LAK with a full core hole on r2SCAN geometries predicts that an O atom (neighbours In at 2.13 Å (which has 5 O), In at 2.16 Å (5 O), In at 2.23 Å (6 O), In at 2.27 Å (6 O); 2.84 Å from the defect) at an O vacancy (charge 0; the missing O was bonded to 1 In, 1 Ga and 1 Zn; nearest metals Ga at 1.7 Å, Zn at 1.7 Å, In at 2.2 Å, In at 3.0 Å and Zn at 3.3 Å) in amorphous In-Ga-Zn oxide (In:Ga:Zn = 2:1:3) (remark: such values missed their lab check; a learned potential made the glass) has an O K-edge absorption onset shift relative to the same atom without the defect of -0.32 eV and a shift in the center of gravity of the O K-edge absorption relative to the same atom without the defect of -0.20 eV.
LAK with a full core hole on r2SCAN geometries gives an O atom (neighbours Ga at 1.90 Å (which has 4 O), Ga at 2.02 Å (5 O), Zn at 2.06 Å (4 O), Zn at 2.12 Å (4 O); 3.36 Å from the defect) at an O vacancy (charge +2; the missing O was bonded to 1 Ga and 2 Zn; nearest metals Zn at 1.8 Å, Zn at 1.8 Å, Ga at 2.9 Å, Zn at 3.1 Å and Zn at 3.5 Å) in amorphous Ga-Zn-O with Ga:Zn = 1:5 (remark: such values missed their lab check; a learned potential made the glass) an O K-edge absorption onset shift relative to the same atom without the defect of -0.11 eV and a shift in the center of gravity of the O K-edge absorption relative to the same atom without the defect of -0.15 eV.
LAK with a full core hole on r2SCAN geometries gives an O atom (neighbours Zn at 2.00 Å (which has 4 O), Zn at 2.00 Å (3 O), Zn at 2.14 Å (4 O), In at 2.22 Å (6 O); 3.25 Å from the defect) at an O vacancy (charge 0; the missing O was bonded to 4 Zn; nearest metals Zn at 1.6 Å, Zn at 1.8 Å, Zn at 1.8 Å, Zn at 2.2 Å and Zn at 2.7 Å) in amorphous In-Zn-O with In:Zn = 1:5 (remark: such values missed their lab check; a learned potential made the glass; it may ionize in a larger cell) an O K-edge absorption onset shift relative to the same atom without the defect of -0.08 eV and a shift in the center of gravity of the O K-edge absorption relative to the same atom without the defect of 0.11 eV.
r2SCAN with half a core hole gives an O atom (neighbours Zn at 2.07 Å (which has 4 O), Zn at 2.07 Å (4 O), In at 2.09 Å (4 O), In at 2.21 Å (5 O); 2.73 Å from the defect) at an O vacancy (charge +2; the missing O was bonded to 2 In, 1 Ga and 1 Zn; nearest metals Zn at 1.9 Å, Ga at 2.0 Å, In at 2.3 Å, In at 3.1 Å and In at 3.6 Å) in reduced-density amorphous InGaZnO4 (ρ = 5.24 g cm⁻³) (remark: such values missed their lab check; a learned potential made the glass; includes a lasting rearrangement of the glass) an O K-edge absorption onset shift relative to the same atom without the defect of 0.41 eV and a shift in the center of gravity of the O K-edge absorption relative to the same atom without the defect of 0.00 eV.
r2SCAN with half a core hole gives an O atom (of a hydroxyl; neighbours Ga at 1.89 Å (which has 5 O), Zn at 1.95 Å (4 O); H at 0.968 Å; 0.97 Å from the defect) at interstitial H (charge +1; as a hydroxyl; nearest metals Zn at 2.4 Å, Ga at 2.4 Å, Ga at 2.6 Å, Zn at 2.6 Å and Ga at 2.8 Å) in amorphous Ga-Zn-O with Ga:Zn = 2:1 (remark: such values missed their lab check; a learned potential made the glass; includes a lasting rearrangement of the glass) an O K-edge absorption onset shift relative to the same atom without the defect of 2.30 eV and a shift in the center of gravity of the O K-edge absorption relative to the same atom without the defect of 1.22 eV.
r2SCAN with half a core hole gives an O atom (neighbours Ga at 1.82 Å (which has 4 O), Ga at 1.86 Å (5 O), Ga at 2.10 Å (5 O); 2.21 Å from the defect) at an O vacancy (charge +2; the missing O was bonded to 3 Ga; nearest metals Ga at 2.0 Å, Ga at 2.0 Å, Ga at 2.3 Å, Ga at 2.8 Å and Ga at 3.0 Å) in amorphous In-Ga-O with In:Ga = 1:5 (remark: such values missed their lab check; a learned potential made the glass) an O K-edge absorption onset shift relative to the same atom without the defect of -0.69 eV and a shift in the center of gravity of the O K-edge absorption relative to the same atom without the defect of -0.66 eV.
r2SCAN with a full core hole gives an O atom (of a hydroxyl; neighbours Ga at 2.08 Å (which has 5 O), Ga at 2.13 Å (5 O), In at 2.20 Å (6 O); H at 1.000 Å; 1.0 Å from the defect) at interstitial H (charge +1; as a hydroxyl; nearest metals In at 2.5 Å, In at 2.5 Å, In at 2.7 Å, Ga at 2.7 Å and Ga at 2.7 Å) in amorphous In-Ga-O with In:Ga = 1:2 (remark: such values missed their lab check; a learned potential made the glass) an O K-edge absorption onset shift relative to the same atom without the defect of 1.55 eV and a shift in the center of gravity of the O K-edge absorption relative to the same atom without the defect of 0.77 eV.
r2SCAN with half a core hole predicts that an O atom (neighbours Zn at 2.05 Å (which has 4 O), In at 2.15 Å (6 O), In at 2.17 Å (6 O), In at 2.20 Å (3 O); 3.39 Å from the defect) at an O vacancy (charge 0; the missing O was bonded to 1 In and 2 Ga; nearest metals In at 1.5 Å, Ga at 1.7 Å, Ga at 2.8 Å, Zn at 3.2 Å and Zn at 3.3 Å) in amorphous In-Ga-Zn-O (In:Ga:Zn = 2:1:1) (remark: such values missed their lab check; a learned potential made the glass) has an O K-edge absorption onset shift relative to the same atom without the defect of -0.06 eV and a shift in the center of gravity of the O K-edge absorption relative to the same atom without the defect of -0.28 eV.
LAK with a full core hole on r2SCAN geometries gives an O atom (neighbours Ga at 1.90 Å (which has 5 O), Ga at 1.98 Å (4 O), In at 2.11 Å (5 O), Zn at 2.20 Å (5 O); 2.47 Å from the defect) at an O vacancy (charge 0; the missing O was bonded to 2 In and 2 Ga; nearest metals Ga at 1.6 Å, In at 1.8 Å, In at 2.5 Å, Ga at 2.8 Å and Zn at 2.9 Å) in amorphous In-Ga-Zn-O (In:Ga:Zn = 2:3:1) (remark: such values missed their lab check; a learned potential made the glass) an O K-edge absorption onset shift relative to the same atom without the defect of -0.50 eV and a shift in the center of gravity of the O K-edge absorption relative to the same atom without the defect of -0.51 eV.
r2SCAN with half a core hole predicts that an O atom (neighbours Ga at 1.90 Å (which has 4 O), Zn at 2.06 Å (4 O), In at 2.10 Å (4 O), In at 2.29 Å (5 O); 2.2 Å from the defect) at an O vacancy (charge +2; the missing O was bonded to 2 In, 1 Ga and 1 Zn; nearest metals In at 2.1 Å, Zn at 2.3 Å, Ga at 2.5 Å, In at 2.7 Å and In at 3.4 Å) in amorphous In-Ga-Zn oxide (In:Ga:Zn = 4:2:3) (remark: such values missed their lab check; a learned potential made the glass) has an O K-edge absorption onset shift relative to the same atom without the defect of 0.20 eV and a shift in the center of gravity of the O K-edge absorption relative to the same atom without the defect of -0.02 eV.
r2SCAN with a full core hole predicts that an O atom (neighbours Ga at 1.93 Å (which has 4 O), Zn at 1.95 Å (4 O), Zn at 2.00 Å (4 O), Zn at 2.11 Å (5 O); 1.43 Å from the defect) at an O vacancy (charge +2; the missing O was bonded to 1 Ga and 3 Zn; nearest metals Ga at 1.8 Å, Zn at 2.2 Å, Zn at 2.3 Å, Zn at 2.3 Å and Zn at 3.1 Å) in amorphous Ga-Zn oxide (Ga:Zn = 1:2) (remark: such values missed their lab check; a learned potential made the glass) has an O K-edge absorption onset shift relative to the same atom without the defect of 0.26 eV and a shift in the center of gravity of the O K-edge absorption relative to the same atom without the defect of -0.27 eV.
r2SCAN with half a core hole predicts that an O atom (of a hydroxyl; neighbours In at 2.13 Å (which has 6 O), In at 2.16 Å (6 O); H at 0.985 Å; 0.98 Å from the defect) at interstitial H (charge +1; as a hydroxyl; nearest metals In at 2.5 Å, In at 2.6 Å, In at 2.7 Å, In at 2.7 Å and Ga at 3.2 Å) in amorphous In-Ga-O with In:Ga = 2:1 (remark: such values missed their lab check; a learned potential made the glass) has an O K-edge absorption onset shift relative to the same atom without the defect of 1.60 eV and a shift in the center of gravity of the O K-edge absorption relative to the same atom without the defect of 1.29 eV.
LAK with a full core hole on r2SCAN geometries gives an O atom (neighbours In at 2.05 Å (which has 4 O), In at 2.15 Å (5 O), In at 2.27 Å (5 O); 2.35 Å from the defect) at an O vacancy (charge +2; the missing O was bonded to 2 In and 2 Zn; nearest metals Zn at 2.2 Å, In at 2.5 Å, Zn at 2.6 Å, In at 2.6 Å and Zn at 3.3 Å) in amorphous In-Zn oxide (In:Zn = 1:2) (remark: such values missed their lab check; a learned potential made the glass) an O K-edge absorption onset shift relative to the same atom without the defect of -0.15 eV and a shift in the center of gravity of the O K-edge absorption relative to the same atom without the defect of -0.70 eV.